Computed values

At the TPSS level, Na$_5$HCl$_4$ (space group I4/mmm, No. 139) shows a harmonic average of the effective mass of holes over crystal directions of 3.170 m_0.
At the AK13 level, BeSeO (space group P2$_1$3, No. 198) shows a harmonic average of the effective mass of holes over crystal directions of 0.941 m_0.
At the PBEsol level, 4H-zinc sulfide (space group P6$_3$mc, No. 186) shows a harmonic average of the effective mass of holes over crystal directions of 0.391 m_0. In experiments on ZnS (phase not stated), the hole mass is 0.59 m_e.
At the optPBE-vdW level, SrAg$_2$Te$_2$ (space group C2/c, No. 15) shows a harmonic average of the effective mass of holes over crystal directions of 0.383 m_0.
At the r2SCAN+rVV10 level, a 2D form of Bi$_2$Sb$_2$STe$_5$ (space group P2/m, No. 10) (2 monolayers) shows a harmonic average of the effective mass of holes over crystal directions of 0.477 m_0.
According to PBEsol, Tl$_2$CSe$_2$S (space group Cc, No. 9) has a harmonic average of the effective mass of holes over crystal directions of 1.103 m_0 and a mixing enthalpy with respect to C2/c Tl$_2$CS$_3$ and C2/c Tl$_2$CSe$_3$ of -3.560 meV atom⁻¹.
According to r2SCAN+rVV10, CoCl3 (space group C2/m) (remark: doubtful) has a harmonic average of the effective mass of holes over crystal directions of 3.031 m_0.
According to MVS, Ca2MoN3 (space group P-1) (remark: doubtful) has a harmonic average of the effective mass of holes over crystal directions of 1.496 m_0.
At the PBEsol level, MgCd$_3$Sn$_2$O$_8$ (space group Pm, No. 6) (remark: doubtful) shows a harmonic average of the effective mass of holes over crystal directions of 2.658 m_0.
At the r2SCAN level, Hg3Zn2Te5 (space group Imm2) (remark: doubtful: the gap is so narrow that the bands may be inverted) shows a harmonic average of the effective mass of holes over crystal directions of 0.064 m_0.
At the MS-PBEl level, RbYIn2I6 (space group R3) shows a harmonic average of the effective mass of holes over crystal directions of 0.917 m_0.
According to vdW-DF-C09, Tl$_2$LiAgIBrCl$_2$ (space group Pmm2, No. 25) has a harmonic average of the effective mass of holes over crystal directions of 0.444 m_0.
At the PBEsol level, CaP4 (space group P21/c) (remark: doubtful: the gap is so narrow that the bands may be inverted) shows a harmonic average of the effective mass of holes over crystal directions of 0.536 m_0.
According to r2SCAN, NaCuTiF$_6$ (space group P312, No. 149) has a harmonic average of the effective mass of holes over crystal directions of 4.734 m_0 and a median optical excitation energy of 1.496 eV.
At the r2SCAN level, Cd$_4$O$_2$SeS (space group I$\bar{4}$, No. 82) shows a harmonic average of the effective mass of holes over crystal directions of 0.208 m_0, an isotropic shear modulus μ (Hill approximation) of 16.00 GPa, a Hill Young's modulus E$_H$ of 44.94 GPa, a mixing enthalpy with respect to I$\bar{4}$2d Cd$_2$OS and I$\bar{4}$2d Cd$_2$OSe of 2.508 meV atom⁻¹, a Poisson's ratio (Voigt–Reuss–Hill average) of 0.404 and a longitudinal wave speed c$_L$ in a polycrystal of 4.128 km/s.
At the LDA level, Mg6S5Se (space group C2/m) (remark: doubtful) shows a harmonic average of the effective mass of holes over crystal directions of 0.477 m_0.
At the mBJ level, Cs$_2$K$_2$Mg$_4$SbAs$_3$ (space group I4mm, No. 107) shows a harmonic average of the effective mass of holes over crystal directions of 0.747 m_0.
According to LDA+SOC, a 2D form of SbTeCl (space group P3m1, No. 156) (1 monolayer) has a harmonic average of the effective mass of holes over crystal directions of 0.998 m_0.
According to HSE06, Al$_2$Ga$_2$PAs$_2$Sb (space group P1, No. 1) has a harmonic average of the effective mass of holes over crystal directions of 0.214 m_0 and a mixing enthalpy with respect to I$\bar{4}$ Ga$_4$PAs$_2$Sb and I$\bar{4}$ Al$_4$PAs$_2$Sb of 2.982 meV atom⁻¹.
According to PBEsol, CaAgAuGeS2Se2 (space group C2) has a harmonic average of the effective mass of holes over crystal directions of 0.383 m_0.
According to WC, Cu2AgInTiSe4 (space group P-42m) (remark: doubtful) has a harmonic average of the effective mass of holes over crystal directions of 0.959 m_0.
According to r2SCAN+rVV10, LuOH (space group R$\bar{3}$m, No. 166) has a harmonic average of the effective mass of holes over crystal directions of 0.815 m_0.
At the PBEsol+D3(BJ) level, BaSiTe$_3$ (space group P$\bar{1}$, No. 2) shows a harmonic average of the effective mass of holes over crystal directions of 0.943 m_0.
According to MS-B86bl, LiFeSn$_2$O$_6$ (space group R3, No. 146) has a harmonic average of the effective mass of holes over crystal directions of 1.914 m_0 and a largest single-site spin moment (m$_{max}$) of 4.084 Bohr magnetons.